Simulation summary

Formula, Symmetry, System, Method, Remark, Result
orthorhombic CuZn2Al, Pmmn, -, PET-OMAD-S (machine-learned potential), doubtful: it relaxed to a cell whose proportions differ from the given one's by over 8%; without LO-TO splitting, top zone-centre optical mode 276 cm⁻¹
Hf3TaV2, P4mm, -, hybrid DFT (HSE06), -, N(E) within ~0.4 eV of E_F 0.883 states/eV per atom; mixing energy relative to Ta2V and Hf2V in the P4/nmm structure 58.34 meV per atom
tetragonal ZnFe7N2, I4/mmm, -, hybrid DFT (HSE06), -, N(E) within ~0.2 eV of E_F 0.223 states/eV per atom; spin polarization near E_F -44.78 %; largest on-site spin moment 3.132 μB
orthorhombic CsK3Cu3Ag, Pmm2, -, DFT (r2SCAN), -, average volume per atom 35 A^3/atom
monoclinic ordered NbSe0.75S1.25, Cm, -, r²SCAN+rVV10, -, average volume per atom 21 A^3/atom
LaNiZnSi, R3m, -, PBEsol+DMFT, -, highest long-lived on-site d-electron moment in the paramagnetic (PM) phase 0.045 μB; largest instantaneous d-shell magnetic moment 0.952 μB; quasiparticle mass renormalization 1.081
cubic ordered Sc0.25In0.75N, P-43m, -, hybrid DFT (HSE06), -, theoretical band-gap energy 2.1 eV
orthorhombic TiNb2WP4, Pmm2, -, DFT (r2SCAN), -, ρ 7.314 g/cm³; average nearest-neighbor distance 2.497 angstrom; a-axis length 3.291 angstrom; lattice parameter b 3.303 angstrom; cell parameter along the c axis 11.31 angstrom; mean distance d_avg of the 6 nearest atoms from the Ti site 2.495 angstrom
BaSrAg2Ga6, Amm2, -, DFT (PBEsol), -, longitudinal acoustic velocity (polycrystalline average) 3.803 km s⁻¹; transverse elastic wave velocity in the polycrystal 2.045 km s⁻¹; Debye temperature from elastic constants 244.4 K
orthorhombic WIr2Rh, Cmcm, -, DFT (r2SCAN), -, ρ 19.48 g/cm³; average nearest-neighbor distance 2.698 angstrom; a-axis length 5.504 angstrom; lattice parameter b 9.497 angstrom; cell parameter along the c axis 4.379 angstrom; average distance between Ir and its 12 nearest neighbours 2.725 angstrom
CdHg3Zn4Te8, P3m1, -, DFT (r2SCAN), -, conduction-band effective mass 0.05 m₀
NiAs-type CrS, P63/mmc, on the lattice of NbS, hybrid DFT (HSE06), doubtful, lowest zone-center optical phonon frequency (negative if imaginary) -698.6 cm⁻¹
orthorhombic Fe2Zn2OSe3, C222, at the lattice parameters of Fe2Zn2OTe3, DFT (PBEsol), -, average nearest-neighbor distance 2.337 angstrom; mean distance d_avg of the 4 nearest atoms from the Se site 2.499 angstrom
trigonal MnPd2O6, P-31m, -, r²SCAN+rVV10, -, orientationally averaged effective hole mass (harmonic average) 3.065 m₀; largest on-site spin moment 2.683 μB
rhombohedral In3Al2N3As2, R3m, at 1.5 GPa, r²SCAN+SOC, -, N(E) within ~0.2 eV of E_F 0.113 states/eV per atom
orthorhombic GeO2, Pna2_1, under uniaxial strain of -1% in the [100] direction, SevenNet-0 (machine-learned potential), -, energy difference ΔE with respect to the unstrained lattice 0.218 meV per atom; stress along the uniaxial loading direction (positive for tension) -0.421 GPa